Relaxed structures from a DFT study of C on As's site at the As core of the 90° Shockley partial in BAs (F-43m)

They can include metastable forms and reference structures, such as a clean host or a free molecule. Learned potentials proposed many of the starting structures, and made any amorphous part.

The defect in the dipole's cell (As287B288C, charge -1), relaxed in r2SCAN:
576
Lattice="16.5858 -16.6472 0.0114 18.557 16.6472 -0.0169 0 0 13.5337" pbc="T T T"
As 17.327 -14.204 0.023
B 19.24 -13.494 0.023
As 13.282 -11.445 0.017
As 19.154 -11.421 0.016
B 15.236 -10.739 0.018
B 21.071 -10.698 0.011
As 9.281 -8.682 0.017
As 15.204 -8.656 0.014
As 21.044 -8.643 0.009
B 17.162 -7.964 0.013
As 17.183 -5.889 0.013
As 22.99 -5.901 0.008
B 7.256 -5.171 0.009
B 13.265 -5.175 0.008
B 19.146 -5.199 0.01
B 24.921 -5.213 0.039
As 30.632 -3.218 -0.002
As 7.19 -3.078 0.002
As 13.345 -3.087 0.009
As 19.231 -3.129 0.012
B 3.212 -2.43 0.023
B 15.36 -2.415 0.009
B 21.196 -2.447 0.011
As 21.485 -0.394 0.008
As 15.581 -0.341 0.022
B 17.567 0.348 0.006
B 0.982 0.354 0.033
As 23.774 2.309 0.037
As 17.799 2.421 0.01
As 29.985 2.372 0.018
As 6.492 2.49 0.005
As 12.065 2.555 0.023
B 25.811 3.012 0.046
B 19.79 3.112 0.01
B 31.929 3.125 0.011
B 14.003 3.178 0.009
As 25.846 5.126 0.017
As 14.077 5.228 0.008
As 19.892 5.187 0.008
B 27.834 5.841 0.006
B 16.021 5.902 0.005
B 21.876 5.868 0.012
As 10.249 7.985 -0.006
As 16.052 7.963 0.006
As 21.907 7.955 0.006
B 12.19 8.64 0.014
B 17.994 8.658 0.003
B 23.875 8.652 0.01
As 12.179 10.678 0.03
As 17.975 10.729 0.001
As 23.858 10.749 0.003
B 14.1 11.378 -0.003
B 19.912 11.43 0.001
As 19.835 13.507 0.001
B 15.934 14.179 -0.006
As 24.945 -3.139 0.062
B 26.905 -2.59 0.089
As 2.986 -0.338 0.065
B 6.742 0.395 0.077
B 23.599 0.195 0.302
B 11.607 0.572 0.297
As 27.106 -0.599 0.406
B 9.953 0.566 0.991
As 9.328 2.543 1.525
B 10.281 -5.124 1.649
As 10.305 -3.006 1.589
As 29.421 -0.541 1.556
B 7.363 5.973 1.642
As 14.404 -14.214 1.71
B 16.332 -13.5 1.713
As 16.238 -11.426 1.708
As 22.041 -11.394 1.692
B 12.249 -10.79 1.707
B 18.175 -10.726 1.706
As 12.233 -8.676 1.699
As 18.143 -8.652 1.703
As 23.932 -8.643 1.678
B 8.29 -7.965 1.709
B 14.21 -7.971 1.706
B 25.872 -7.992 1.694
B 20.088 -7.947 1.7
As 25.867 -5.96 1.703
As 14.23 -5.875 1.706
As 20.112 -5.876 1.7
As 8.291 -5.839 1.696
B 16.214 -5.194 1.705
B 22.069 -5.178 1.697
As 4.242 -3.104 1.717
As 16.298 -3.114 1.708
As 22.16 -3.089 1.697
B 29.682 -2.567 1.693
B 6.198 -2.365 1.729
B 12.39 -2.352 1.682
B 18.287 -2.428 1.701
B 24.087 -2.165 1.707
As 18.487 -0.354 1.693
C 24.231 -0.415 1.71
B 20.483 0.331 1.669
B 33.223 0.346 1.685
B 14.701 0.365 1.726
As 14.903 2.44 1.703
As 20.752 2.403 1.692
As 3.64 2.456 1.707
B 28.847 2.957 1.702
B 16.867 3.124 1.702
B 22.79 3.077 1.7
B 5.518 3.197 1.687
B 11.179 3.309 1.684
As 28.815 5.104 1.695
As 16.966 5.196 1.698
As 22.859 5.162 1.7
As 11.203 5.313 1.692
B 24.859 5.832 1.716
B 13.142 5.937 1.698
B 18.929 5.887 1.698
As 13.158 7.973 1.704
As 18.966 7.964 1.696
As 24.877 7.951 1.702
B 15.089 8.657 1.697
B 20.925 8.658 1.696
As 15.07 10.713 1.696
As 20.909 10.742 1.694
B 16.991 11.418 1.692
B 22.863 11.455 1.695
As 16.915 13.486 1.686
B 18.826 14.199 1.69
As 18.611 16.29 1.697
B 27.8 -5.316 1.751
As 27.787 -3.29 1.792
As 12.733 -0.281 1.768
B 3.962 0.376 1.768
As 26.678 2.241 1.763
As 6.032 -0.265 1.867
B 25.838 0.125 1.868
As 9.848 -0.236 3.028
B 23.445 0.177 3.076
B 8.35 3.281 3.248
B 9.406 -2.297 3.29
As 21.417 -0.378 3.328
As 32.269 -0.383 3.343
B 30.228 0.307 3.315
As 8.331 5.303 3.312
As 17.331 -14.203 3.404
B 19.241 -13.489 3.406
As 13.278 -11.451 3.396
As 19.153 -11.422 3.397
B 15.234 -10.744 3.397
B 21.073 -10.715 3.39
As 9.279 -8.686 3.397
As 15.204 -8.661 3.395
As 21.041 -8.657 3.389
B 11.249 -7.955 3.386
B 17.163 -7.967 3.394
B 22.971 -7.969 3.374
As 17.185 -5.892 3.392
As 22.976 -5.927 3.381
As 11.258 -5.834 3.369
B 24.905 -5.272 3.369
B 13.254 -5.159 3.398
B 19.146 -5.199 3.39
B 7.308 -5.11 3.398
As 24.91 -3.232 3.355
As 30.63 -3.202 3.402
As 13.313 -3.063 3.407
As 19.231 -3.13 3.387
As 7.297 -2.973 3.392
B 3.195 -2.434 3.4
B 15.344 -2.407 3.404
B 21.189 -2.441 3.376
As 2.968 -0.341 3.415
As 15.561 -0.334 3.441
B 17.573 0.35 3.408
B 0.99 0.356 3.391
B 11.793 0.397 3.443
As 23.738 2.302 3.376
As 17.804 2.422 3.393
As 29.957 2.379 3.373
As 12.028 2.484 3.372
As 6.469 2.559 3.393
B 13.978 3.142 3.392
B 19.797 3.11 3.384
B 31.919 3.115 3.376
As 25.844 5.115 3.426
As 14.064 5.208 3.389
As 19.897 5.189 3.386
B 27.834 5.833 3.393
B 16.013 5.889 3.389
B 21.882 5.873 3.387
B 10.249 5.976 3.376
As 10.249 8.002 3.385
As 16.047 7.954 3.387
As 21.915 7.966 3.387
B 12.193 8.641 3.399
B 17.989 8.652 3.387
B 23.89 8.67 3.389
As 12.185 10.674 3.418
As 17.971 10.724 3.384
As 23.886 10.783 3.384
B 14.098 11.388 3.393
B 19.907 11.425 3.384
As 19.826 13.5 3.38
B 15.932 14.181 3.375
B 26.823 -2.592 3.506
B 25.801 2.995 3.457
B 6.924 0.563 3.694
As 26.463 -0.601 3.776
B 8.569 0.558 4.401
As 24.221 -0.578 4.865
As 9.189 2.524 4.926
As 10.293 -3.005 5.041
As 29.463 -0.411 5.049
B 20.525 0.339 5.044
B 33.215 0.344 5.046
B 7.371 5.961 5.029
As 14.389 -14.218 5.088
B 16.323 -13.507 5.094
As 16.231 -11.433 5.091
As 22.038 -11.385 5.09
B 12.278 -10.751 5.087
B 18.169 -10.734 5.09
As 12.252 -8.655 5.078
As 18.134 -8.663 5.087
As 23.936 -8.644 5.062
B 8.288 -7.971 5.089
B 14.221 -7.96 5.085
B 20.075 -7.969 5.081
B 25.869 -7.968 5.08
As 14.24 -5.872 5.083
As 20.089 -5.909 5.081
As 25.865 -5.93 5.082
As 8.29 -5.847 5.085
B 27.807 -5.301 5.121
B 16.223 -5.192 5.084
B 22.032 -5.236 5.075
B 10.275 -5.126 5.066
As 22.086 -3.188 5.071
As 4.222 -3.123 5.085
As 16.312 -3.115 5.085
B 24.027 -2.579 5.068
B 29.656 -2.504 5.085
B 6.157 -2.369 5.082
B 18.302 -2.426 5.079
B 12.341 -2.347 5.121
As 18.526 -0.354 5.078
B 3.843 0.372 5.12
B 14.586 0.371 5.146
As 26.977 2.344 5.15
As 14.889 2.439 5.091
As 20.746 2.406 5.076
As 3.636 2.462 5.088
B 16.864 3.119 5.083
B 22.766 3.054 5.058
B 28.945 3.083 5.092
B 5.521 3.217 5.09
B 11.129 3.18 5.059
As 11.175 5.24 5.062
As 16.965 5.194 5.081
As 22.857 5.152 5.072
As 28.875 5.171 5.081
B 24.848 5.846 5.094
B 13.121 5.902 5.081
B 18.93 5.882 5.079
As 13.146 7.951 5.086
As 18.965 7.959 5.078
As 24.872 7.957 5.084
B 15.084 8.639 5.078
B 20.924 8.651 5.079
As 15.07 10.695 5.076
As 20.905 10.735 5.075
B 16.99 11.416 5.075
B 22.856 11.441 5.075
As 16.918 13.489 5.069
B 18.833 14.199 5.072
As 18.626 16.291 5.061
As 27.794 -3.272 5.153
As 5.797 -0.286 5.173
As 12.503 -0.257 5.242
B 27.505 0.303 5.289
As 8.676 -0.265 6.406
B 9.136 -2.328 6.665
As 21.447 -0.38 6.724
As 32.346 -0.376 6.747
B 23.491 0.292 6.677
B 30.401 0.303 6.712
As 23.757 2.357 6.739
B 8.346 3.26 6.66
As 8.322 5.288 6.715
B 10.247 5.955 6.749
As 17.326 -14.205 6.789
B 19.239 -13.495 6.789
As 13.284 -11.443 6.782
As 19.153 -11.423 6.782
B 15.237 -10.738 6.784
B 21.07 -10.701 6.777
As 9.281 -8.681 6.783
As 15.204 -8.655 6.78
As 21.042 -8.647 6.774
B 11.255 -7.964 6.768
B 17.163 -7.965 6.779
B 22.978 -7.959 6.759
As 11.273 -5.855 6.75
As 17.183 -5.888 6.779
As 22.988 -5.912 6.768
B 24.932 -5.253 6.785
B 7.256 -5.172 6.776
B 13.266 -5.174 6.775
B 19.147 -5.201 6.775
As 24.962 -3.205 6.792
As 30.638 -3.223 6.76
As 7.19 -3.079 6.769
As 13.347 -3.087 6.776
As 19.232 -3.127 6.775
B 3.212 -2.43 6.79
B 15.363 -2.415 6.776
B 21.205 -2.449 6.764
As 2.985 -0.339 6.832
As 15.591 -0.341 6.787
B 17.585 0.348 6.765
B 0.982 0.354 6.799
B 6.742 0.395 6.844
As 17.804 2.42 6.774
As 29.99 2.375 6.78
As 6.492 2.49 6.772
As 12.066 2.557 6.791
B 25.824 3.006 6.796
B 19.795 3.108 6.77
B 31.932 3.127 6.776
B 14.004 3.177 6.776
As 25.848 5.126 6.78
As 14.078 5.228 6.776
As 19.895 5.183 6.771
B 27.838 5.842 6.77
B 16.022 5.902 6.773
B 21.88 5.856 6.77
As 21.909 7.948 6.77
As 10.247 7.988 6.755
As 16.052 7.963 6.772
B 12.19 8.64 6.78
B 23.876 8.649 6.776
B 17.994 8.656 6.77
As 12.179 10.678 6.795
As 17.975 10.728 6.768
As 23.859 10.747 6.769
B 14.101 11.375 6.761
B 19.913 11.428 6.769
As 19.835 13.506 6.768
B 15.937 14.179 6.759
B 26.904 -2.584 6.869
B 11.609 0.572 7.064
As 27.201 -0.588 7.16
B 9.955 0.566 7.758
As 29.476 -0.555 8.309
As 9.328 2.543 8.292
As 23.931 -8.645 8.445
B 10.282 -5.124 8.415
As 10.306 -3.005 8.356
B 12.392 -2.352 8.449
B 20.505 0.336 8.439
B 7.363 5.971 8.409
As 14.403 -14.215 8.477
B 16.331 -13.501 8.48
As 16.236 -11.429 8.475
As 22.04 -11.395 8.459
B 12.254 -10.784 8.474
B 18.172 -10.73 8.473
As 12.237 -8.671 8.466
As 18.139 -8.658 8.47
B 8.29 -7.966 8.476
B 14.213 -7.968 8.473
B 20.08 -7.96 8.467
B 25.874 -7.998 8.461
As 25.871 -5.971 8.471
As 14.232 -5.873 8.473
As 20.098 -5.896 8.467
As 8.291 -5.839 8.463
B 27.803 -5.32 8.518
B 16.217 -5.193 8.472
B 22.047 -5.216 8.463
As 4.241 -3.105 8.484
As 16.302 -3.113 8.475
As 22.117 -3.15 8.465
B 29.697 -2.58 8.46
B 24.069 -2.492 8.481
B 6.198 -2.366 8.496
B 18.294 -2.427 8.468
As 18.5 -0.354 8.461
As 24.241 -0.411 8.454
As 12.738 -0.281 8.534
B 33.221 0.346 8.452
B 3.96 0.376 8.536
B 14.71 0.364 8.492
As 26.736 2.307 8.54
As 14.907 2.44 8.47
As 20.753 2.404 8.459
As 3.639 2.455 8.474
B 28.867 2.979 8.471
B 16.872 3.121 8.469
B 22.789 3.062 8.462
B 5.517 3.196 8.455
B 11.178 3.312 8.451
As 28.826 5.117 8.462
As 16.969 5.194 8.465
As 22.863 5.153 8.464
As 11.202 5.317 8.459
B 24.861 5.827 8.483
B 13.142 5.937 8.464
B 18.933 5.883 8.465
As 24.878 7.949 8.469
As 13.157 7.972 8.47
As 18.967 7.96 8.463
B 20.928 8.649 8.463
B 15.089 8.657 8.464
As 15.07 10.712 8.463
As 20.911 10.738 8.462
B 16.991 11.418 8.459
B 22.863 11.453 8.462
As 16.916 13.486 8.453
B 18.826 14.198 8.457
As 18.61 16.29 8.465
As 27.795 -3.292 8.56
As 6.031 -0.266 8.634
B 26.194 0.276 8.701
As 9.85 -0.236 9.794
B 8.35 3.281 10.015
B 22.969 -7.977 10.144
As 11.258 -5.834 10.136
B 9.407 -2.298 10.057
As 32.266 -0.384 10.113
B 30.222 0.306 10.09
As 29.959 2.381 10.146
As 12.028 2.485 10.138
B 31.92 3.115 10.145
As 8.33 5.304 10.08
B 10.249 5.977 10.145
As 19.826 13.5 10.147
B 15.934 14.18 10.143
As 17.329 -14.204 10.172
B 19.24 -13.491 10.174
As 13.279 -11.45 10.164
As 19.151 -11.424 10.165
B 15.235 -10.744 10.165
B 21.071 -10.718 10.158
As 9.279 -8.684 10.165
As 15.204 -8.661 10.162
As 21.039 -8.662 10.157
B 11.25 -7.954 10.153
B 17.163 -7.968 10.161
As 17.184 -5.892 10.161
As 22.973 -5.938 10.155
B 24.913 -5.311 10.157
B 13.255 -5.159 10.165
B 19.146 -5.201 10.159
B 7.308 -5.111 10.164
As 24.927 -3.294 10.167
As 30.636 -3.207 10.173
As 13.314 -3.062 10.174
As 19.231 -3.129 10.159
As 7.297 -2.973 10.159
B 3.194 -2.434 10.168
B 15.347 -2.407 10.172
B 21.196 -2.445 10.158
As 21.375 -0.371 10.152
As 2.966 -0.341 10.183
As 15.569 -0.334 10.21
B 17.587 0.349 10.183
B 23.329 0.297 10.154
B 0.986 0.355 10.16
B 11.794 0.398 10.208
As 17.809 2.421 10.163
As 23.721 2.351 10.191
As 6.469 2.559 10.161
B 25.813 3.001 10.245
B 13.98 3.142 10.158
B 19.803 3.105 10.159
As 25.843 5.121 10.201
As 14.065 5.208 10.155
As 19.9 5.184 10.157
B 27.837 5.835 10.162
B 16.014 5.889 10.155
B 21.888 5.856 10.163
As 10.248 8.004 10.158
As 16.047 7.954 10.154
As 21.918 7.956 10.157
B 12.194 8.639 10.166
B 17.99 8.651 10.154
B 23.891 8.668 10.157
As 12.186 10.67 10.185
As 17.971 10.724 10.151
As 23.886 10.781 10.15
B 14.099 11.385 10.161
B 19.907 11.423 10.15
B 26.826 -2.6 10.267
B 6.924 0.563 10.46
As 26.504 -0.601 10.575
B 8.57 0.558 11.168
As 9.189 2.524 11.693
As 12.251 -8.656 11.846
As 23.935 -8.644 11.834
B 20.075 -7.968 11.85
B 22.034 -5.233 11.846
B 10.275 -5.126 11.833
As 10.293 -3.005 11.807
B 24.031 -2.567 11.843
B 6.157 -2.369 11.849
As 24.264 -0.554 11.781
As 29.458 -0.415 11.832
B 33.205 0.343 11.821
B 11.129 3.18 11.825
As 11.175 5.24 11.83
As 16.965 5.194 11.848
B 13.121 5.901 11.847
B 18.931 5.882 11.847
B 7.371 5.961 11.798
As 18.965 7.959 11.845
B 15.084 8.639 11.846
B 20.924 8.65 11.845
As 15.07 10.695 11.845
As 20.905 10.734 11.841
B 16.99 11.416 11.842
B 22.855 11.441 11.841
As 16.918 13.489 11.838
B 18.832 14.198 11.84
As 18.62 16.291 11.831
As 14.387 -14.219 11.858
B 16.322 -13.508 11.862
As 16.231 -11.433 11.859
As 22.038 -11.385 11.858
B 12.277 -10.752 11.856
B 18.169 -10.735 11.857
As 18.134 -8.663 11.855
B 8.287 -7.971 11.858
B 14.221 -7.96 11.853
B 25.868 -7.969 11.861
As 14.24 -5.872 11.851
As 20.09 -5.907 11.851
As 25.864 -5.931 11.875
As 8.29 -5.847 11.852
B 27.808 -5.306 11.887
B 16.223 -5.193 11.853
As 27.796 -3.28 11.92
As 22.09 -3.183 11.853
As 4.222 -3.123 11.851
As 16.311 -3.116 11.854
B 29.656 -2.506 11.852
B 18.301 -2.426 11.853
B 12.341 -2.347 11.887
As 18.523 -0.355 11.871
As 5.797 -0.286 11.939
B 20.521 0.337 11.867
B 3.843 0.372 11.887
B 14.585 0.371 11.912
As 26.974 2.34 11.937
As 14.889 2.439 11.858
As 20.745 2.404 11.86
As 3.636 2.462 11.855
B 22.768 3.046 11.885
B 16.864 3.119 11.85
B 28.942 3.081 11.864
B 5.521 3.216 11.857
As 22.858 5.148 11.868
As 28.874 5.17 11.851
B 24.847 5.849 11.871
As 13.146 7.951 11.854
As 24.871 7.958 11.853
As 12.502 -0.258 12.007
B 27.509 0.295 12.097
As 8.676 -0.265 13.172
B 9.136 -2.328 13.431
B 8.347 3.26 13.427
B 11.254 -7.965 13.535
B 22.979 -7.952 13.528
As 11.272 -5.856 13.518
As 32.332 -0.378 13.525
B 30.38 0.3 13.497
As 8.322 5.287 13.483
B 10.248 5.953 13.518
